| formula | symmetry | case | theory | remark | result |
|---|---|---|---|---|---|
| amorphous multicomponent oxide with In, Ga and Zn cations in a mole ratio of 2:1:3 | - | O atom (of a hydroxyl; neighbours Zn at 1.98 Å (which has 4 O), Zn at 2.00 Å (4 O), Zn at 2.09 Å (4 O); H at 1.022 Å; 1.02 Å from the defect) at interstitial H (charge +1; as a hydroxyl; nearest metals Zn at 2.3 Å, Zn at 2.3 Å, Zn at 2.7 Å, Zn at 2.7 Å and Ga at 2.8 Å) | r2SCAN with a full core hole | such values missed their lab check; a learned potential made the glass | shift of the onset of the O K-edge absorption (relative to the same atom without the defect) 1.94 eV; shift of the centroid of the O K-edge absorption (relative to the same atom without the defect) 1.11 eV |
| diamond-cubic Ge | Fd-3m | Sn on Ge's site next to interstitial F, at the measured lattice, charge +1, C1 but nearly Cs symmetry, local vibrational mode: the 2nd highest of 2 | DFT-r2SCAN | - | share of the mode's kinetic energy (on a Ge 1.89 Å from the defect's F) 0.34; share of the mode's kinetic energy (on a nearby Ge) 0.22; share of the mode's kinetic energy (on the defect's F) 0.19; share of the mode's kinetic energy (on a Sn 2.09 Å from the defect's F) 0.07 |
| Ta at the Σ5 (210)[001] symmetric tilt grain boundary in bcc W | - | 1.11 solute atoms per nm² | RPBE | the same calculation in r2SCAN missed its lab check | segregation energy from its most stable site in bulk W (negative if bound) (most stable site) -0.30 eV |
| amorphous Ga-Zn-O with Ga:Zn = 1:2 | - | Zn atom (bonded to 4 O at 1.86 to 2.12 Å), defect-free, quenched sample 6 | LAK on r2SCAN geometries | such values missed their lab check; a learned potential made the glass | quadrupole coupling C_Q of ⁶⁷Zn -35.7 MHz |
| Cl2 on alpha-cristobalite SiO2(101) bearing 4.9 surface F per nm² | - | coverage 0.61 per nm², intact | rev-vdW-DF2//r2SCAN+rVV10 | not checked against measurements | adsorption energy (negative if bound) -0.22 eV |
| GaAlAs2 (P-4m2) with S on 3.12% of the As sites (6.8×10²⁰ cm⁻³) | - | ordered alloy, periodic array of neutral dopants, at the undoped r2SCAN lattice, no spin-orbit coupling | DFT-r2SCAN | not checked against measurements | band velocity relative to the undoped band's (corrected for the array's band folding, at the Fermi surface) 0.97; spectral weight kept by the unfolded band (at the Fermi surface) 90 %; share of the band on S (at the Fermi surface) 3.6 %; share of the band on the replaced atom before doping (at the Fermi surface) 1.1 % |
| BN | #216 | B-site Ni, net spin 3 μB at charge 0 and 2 μB at charge -1 | r2SCAN + one-dimensional multiphonon theory with HSE06 coupling | other routes probably dominate; such values missed their lab check badly, and real capture can be far faster | direct multiphonon capture cross-section at 300 K (hole capture at charge -1) 4.2e-23 cm² |
| initially bare α-MoO3(010), after replacing 0.8 O per nm² by 2 Cl each | - | 1.29 nm² cell | r2SCAN+rVV10 | a rebuilt layer, which a real surface needn't reach; the slab may be too thin | number of broken back bonds in the cell 1 |